Computed values

We ran DFT-HSE06 on oxygen vacancy with 2 incorporated hydrogen atoms near the interface of amorphous HfO2 on amorphous In3GaZn2O8 (0.0 angstroms inside the HfO2 (amorphous) from interface 2) (remark: one site in one model; one charge is only metastable; the glass itself may hold the carrier; the passivant doesn't stay bonded at the defect; a nearby site is lower; a lower state of another sort isn't counted; includes a wider rearrangement of the stack; this method missed its lab check) and found that its transition level above valence band of amorphous In3GaZn2O8 (+4/+2) is 2.38 eV. We ran RPBE//rev-vdW-DF2 on the reaction CH2NH2* → CH2* + NH2* on Ir(111) and found that its activation barrier from the adsorbed reactant is 1.86 eV. We ran r2SCAN+rVV10 on the reaction SiHCl3(g) → SiHCl2* + Cl* (dissociative adsorption) at two neighbouring rebonded atoms at a step's foot (bare Ge and bare Ge) on Si(001)-(2×1):H surface with SB steps of the rebonded type, bare only at the reaction site (surface supercell of 4.73 nm²) (remark: not checked against measurements) and found that its adsorption energy before reaction (negative if bound) is -0.40 eV and its reaction energy (from the separated reactants to the product) is -1.80 eV. We ran transition-state theory on r2SCAN+rVV10 on the reaction Al-O + NH3 → Al-NH2 + H-O of one molecule with one Al-O bond in amorphous phase of Zr2Al2O7 (one site selected for a low-lying product, d(Al–O) = 1.79 Å, attacked Al with 4 O neighbors, leaving O with 2 Al and 1 Zr, ∠ at O = 112° and 135° from this bond) (remark: not checked against measurements; a learned potential made the glass; other bonds change too; the search is unsure in glasses with a metal; rough, as the saddle's unstable mode wasn't resolved; the attacked bond doesn't fully break; no tunnelling or back reaction) and found that its log10 of the rate per bond in s⁻¹ (in equilibrium with the gas at 1 bar, 400 °C) is -10.4 and its log10 of the rate per bond in s⁻¹ (in equilibrium with the gas at 1 bar, 900 °C) is -3.9. We ran DFT-r2SCAN on a substitutional tin impurity at the hafnium site in monoclinic HfO2 (most favourable atomic arrangement for each defect charge) (remark: not checked against measurements) and found that its lowest principal value of the elastic dipole (positive if it expands the crystal) (charge -2, Fermi level at the valence band top) is 15.5 eV, its middle principal value of the elastic dipole (positive if it expands the crystal) (charge -2, Fermi level at the valence band top) is 17.1 eV and its highest principal value of the elastic dipole (positive if it expands the crystal) (charge -2, Fermi level at the valence band top) is 25.9 eV. We ran scalar-relativistic r2SCAN on the I + Bi system (two neutral atoms in free space) (state: lowest found, energy reference: free atoms) (remark: not checked against measurements; lacks spin-orbit coupling, which matters here) and found that its interaction energy (2 Å apart) is 5.946 eV, its interaction energy (2.2 Å apart) is 0.985 eV, its interaction energy (2.4 Å apart) is -1.298 eV and its interaction energy (2.6 Å apart) is -2.189 eV. When the CH2C(CH)CH* ⟶ CH2C(C)CH* + H* dissociation on the mixed Ru/Si-terminated (110) facet of RuSi (CsCl type) is calculated with r2SCAN+rVV10//rev-vdW-DF2 (remark: not checked against measurements), the reaction energy (each species adsorbed separately) is 0.42 eV. When N solute occupying an interstice in the Σ9 (114)/[1-10] symmetric tilt GB of bcc Mo (N at one atom per 0.21 nm² of GB, loading along the GB normal at 0 K, no Poisson relaxation, 36-site bicrystal cell, narrowest dimension 4.5 Å, GB separation 14 Å, strain from clean bicrystal length L_0, σ > 0 in tension) is calculated with RPBE (remark: not fully relaxed), the normal stress (at 15% strain) is 15.2 GPa. We ran harmonic transition-state theory on rev-vdW-DF2 on the reaction Ru(chd)(CO)* → Ru(CO)* + chd* on Ru(10-15) (chd: 1,3-cyclohexadiene) (remark: this method missed its lab check on barriers) and found that its log10 of the forward rate constant in s⁻¹ (200 °C) is 6.6, its log10 of the forward rate constant in s⁻¹ (300 °C) is 7.9, its log10 of the forward rate constant in s⁻¹ (400 °C) is 8.8 and its log10 of the backward rate constant in s⁻¹ (300 °C, per site at unit coverages) is 4.8. When the reaction [C2H3O2]* + MoOF4 → F* + [C2H3O2]MoOF3 at a full inhibitor layer of acetic acid (bound by AcOH + OH* → C2H3O2* + H2O; 3.4 per nm²) on a-SiO2 with a surface OH coverage of 4.1 per nm² (1.45 nm² periodic slab, gas held at 10 Pa) is calculated with transition-state theory on rev-vdW-DF2//r2SCAN+rVV10 (remark: not checked against measurements; from a constrained structure, not a true saddle; one patch of a glass that a learned potential made; the slab has a lower form; with estimated vibrations), the log10 of the net rate per site in s⁻¹, ignoring competing reactions (250 °C) is 1.0, the log10 of the net rate per site in s⁻¹, ignoring competing reactions (400 °C) is 0.6 and the log10 of the net rate per site in s⁻¹, ignoring competing reactions (550 °C) is 0.4. When Au_5 on Si(111):CH3, one CH3 per outermost Si atom (non-reacted adsorption configuration) is calculated with DFT-PBEsol (remark: the same calculation in r2SCAN+rVV10 missed its lab check; a larger cell may hold a lower, longer shape), the energy of the heaped or upright form less the flat-lying form is 0.05 eV. We ran DFT-PBEsol on Cu substituting for Al at the Σ3 (112)[1-10] symmetric tilt grain boundary in L12 Al3Sc (segregant areal density 0.61 nm^-2) (remark: not checked against measurements; the solute's site lies off the boundary plane) and found that its segregation energy from the same sort of site in bulk Al3Sc (negative if bound) (most stable site) is -0.05 eV. When bilayer In2S3 in the α-In2Se3 structure with oppositely polarized layers (octahedral sides inward, AbBcA BaCcB stacking) (registry given bottom first, anions in caps, symmetric dual-gate FET doping, electronic T = 300 K, frozen ions, top-minus-bottom vacuum offset with both sides extrapolated to the slab center (halfway between the outermost atoms)) is calculated with r2SCAN+rVV10 (remark: this method missed its lab check), the electrostatic potential step with 3×10¹³ electrons per cm² is 1.8 mV. When inverse perovskite InLa3N (after r2SCAN structural relaxation) is calculated with r2SCAN+SOC + Boltzmann transport with a constant relaxation time (remark: the same calculation in r2SCAN missed its lab check on Hall coefficients for a constant mean free path; without dispersion, so weakly bound layers or chains may lie too far apart), the ordinary weak-field Hall coefficient at 295 K (negative if electron-like) is -3.85 ×10⁻¹⁰ m³/C. We ran PBE0-D3(BJ)//ωB97X-D3(BJ) on gaseous SiH3(iPr) (name: isopropylsilane) (remark: not checked against measurements) and found that its vertical ionization energy is 10.11 eV and its adiabatic ionization energy is 9.11 eV. We ran HSE06 on r2SCAN geometries on an O atom (bonded to 2 In and 2 Zn; 2.85 Å from the defect) at interstitial H (charge +1; as a hydroxyl; nearest metals In at 2.3 Å, Zn at 2.5 Å, In at 2.6 Å, Zn at 3.0 Å and In at 3.1 Å) in amorphous 2:1:3 indium-gallium-zinc oxide (remark: such values missed their lab check; a learned potential made the glass) and found that its quadrupole coupling C_Q of ¹⁷O is -2.62 MHz. When the F-loss channel forming CFICF⁻ in DEA to gaseous C2F3I (parent molecule: trifluoroiodoethylene) is calculated with r2SCAN-D4//ωB97X-D3(BJ) (remark: not checked against measurements), the thermochemical threshold energy at 0 K is 2.71 eV. When an O atom (bonded to 4 Zn; 2.98 Å from the defect) at interstitial H (charge -1; as a hydroxyl; nearest metals Zn at 2.3 Å, Zn at 2.4 Å, Zn at 2.8 Å, Zn at 2.8 Å and In at 2.8 Å) in amorphous In-Ga-Zn oxide (In:Ga:Zn = 5:1:6) is calculated with DFT-r2SCAN (remark: such values missed their lab check; a learned potential made the glass; it may ionize in a larger cell; metals trap two of the electrons, and in HSE06 such forms are almost never as stable as charge +1; includes a lasting rearrangement of the glass), the quadrupole coupling C_Q of ¹⁷O is 0.99 MHz and the field-gradient asymmetry η is 0.69. We ran vdW-DF2 on HfF4 adsorbed on TiN(111) with a full monolayer of O at the next N lattice sites and 1/3 ML H bonded to the O (associative (non-dissociative) adsorption at 1.08 nm⁻²) (remark: not checked against measurements; an idealized termination) and found that its adsorption energy (negative if bound) is -1.51 eV. When an O atom (bonded to 2 Ga and 1 Zn; 2.99 Å from the defect) at an O vacancy holding one H (charge -1; as H on metal; the missing O was bonded to 2 In and 2 Zn; nearest metals Zn at 2.0 Å, In at 2.3 Å, In at 2.4 Å, Ga at 2.5 Å and Zn at 2.6 Å) in amorphous 3:1:1 indium-gallium-zinc oxide is calculated with DFT-r2SCAN (remark: such values missed their lab check; a learned potential made the glass; it may ionize in a larger cell; metals trap two of the electrons, and in HSE06 such forms are almost never as stable as charge +1), the quadrupole coupling C_Q of ¹⁷O is 5.72 MHz and the field-gradient asymmetry η is 0.58. When the gas-phase ion-pair formation e⁻ + MoHCl2 → MoHCl⁺ (rearranged) + Cl⁻ + e⁻ is calculated with PBE0-D3(BJ)//ωB97X-D3(BJ) (remark: not checked against measurements), the thermochemical threshold energy at 0 K is 8.50 eV. We ran RPBE//r2SCAN+rVV10 on a neutral P atom on N's site in bare GaN(10-10) (surface supercell of 1.32 nm²) (remark: r2SCAN+rVV10 missed its lab check) and found that its segregation energy from the sixth atomic layer to the top atomic layer (negative if favourable) is -2.26 eV, its segregation energy from the sixth atomic layer to the second atomic layer (negative if favourable) is -0.49 eV, its segregation energy from the sixth atomic layer to the third atomic layer (negative if favourable) is -0.38 eV and its segregation energy from the sixth atomic layer to the fourth atomic layer (negative if favourable) is -0.06 eV. We ran DFT-PBEsol on magnesium on a lattice site in Au (remark: this method missed its lab check) and found that its change in formation energy at a hydrostatic volume change of -1.5% is -8 meV, its change in formation energy at a hydrostatic volume change of +1.5% is 4 meV, its change in formation energy at -2% biaxial strain in the (111) plane is -19 meV, its change in formation energy at +2% biaxial strain in the (111) plane is -7 meV, its change in formation energy at -1% strain under uniaxial stress along [100] is -3 meV and its change in formation energy at +1% strain under uniaxial stress along [100] is -2 meV. When a short-circuited Au(001)/BaTiO3(001)/Au(001) capacitor with a tetragonal P4mm film (16 cation planes thick, ending in TiO2 below and BaO above, fcc Au strained to fit the film, abrupt single-domain model, polarized toward the top interface) is calculated with r2SCAN+rVV10 (remark: not checked against measurements; sensitive to the k-mesh; a band edge is near the Fermi level in r2SCAN+rVV10, so carriers may spill into the film), the out-of-plane electric field in the film (negative if it opposes the polarization) is 0.5 MV/cm.